- Mo(C6H6)(CO) adsorbed on Mo(110) precovered with 8.0 O per nm², 1.12 nm² cell: RPBE//rev-vdW-DF2 (remark: the same calculation in rev-vdW-DF2 missed its lab check on clean surfaces; the layer rearranges into a higher form than its reference, and a lower one may exist) formation energy (against Mo(s), CH4(g), H2O(g) and H2(g)) 8.98 eV
- Ru(PF3) adsorbed on Ru(0001) precovered with 5.9 CO per nm², 1.02 nm² cell: r²SCAN+rVV10//rev-vdW-DF2 (remark: the same calculation in rev-vdW-DF2 missed its lab check on clean surfaces) formation energy (against Ru(s), HF(g), PH3(g) and H2(g)) -1.77 eV
- F occupying the oxygen site in a-InGaZnO4, O site originally coordinated by Ga (1.82 Å), Zn (2.01 Å) and In (2.11 Å), E_F at the CBM, referenced to ½F2 and ½O2: DD-PBE0 (remark: a learned potential made the glass; not checked against measurements; one site in one model; the ion has left its site, so it's more like an interstitial near a neutral vacancy) formation energy (charge -1) -0.31 eV